Simulation summary

r²SCAN gives hexagonal V₄ZnC₂S in P6̄m2 a field gradient Vzz (S) of 2.01 ×10²¹ V/m², a field gradient's asymmetry (S) of 0.00, a quadrupole coupling size (S) of 3.38 MHz and a highest NQR line (S) of 1.69 MHz.

r²SCAN predicts that tetragonal Sc₂V₂Ge₂C in I4/mmm has a nearest neighbours (V–C) of 1.99 Å, a nearest neighbours (Sc–C) of 2.27 Å and a nearest neighbours (V–Ge) of 2.70 Å.

r²SCAN+rVV10 predicts that monoclinic Rb₂BaZn₂Se₄ in C2/m has an energy above hull of 40 meV/atom, a cohesive energy of 3.38 eV/atom and a density of 4.50 g/cm³.

r²SCAN gives orthorhombic TaNbO₅ in Pnma a bulk over shear modulus of 2.68, a longitudinal sound speed of 5.90 km/s, a transverse sound speed of 2.95 km/s, a mean sound speed of 3.31 km/s, a Debye temperature of 376 K and a minimum lattice thermal conductivity of 0.96 W/(m K).